Calculations on As2 Nb1 Sc1 (space group R3m) with r²SCAN yield a stiffness coefficient c11 of 200 GPa, a stiffness coefficient c12 of 68.0 GPa, a stiffness coefficient c13 of 89.3 GPa, a stiffness coefficient c33 of 220 GPa, a stiffness coefficient c44 of 103 GPa and a stiffness coefficient c14 of -19.2 GPa.

With r²SCAN+U, we obtain for Cr2 Ni1 O6 Ti1 (space group R3) a stiffness coefficient c11 of 366 GPa, a stiffness coefficient c12 of 161 GPa, a stiffness coefficient c13 of 152 GPa, a stiffness coefficient c33 of 327 GPa, a stiffness coefficient c44 of 117 GPa and a stiffness coefficient c14 of -3.1 GPa.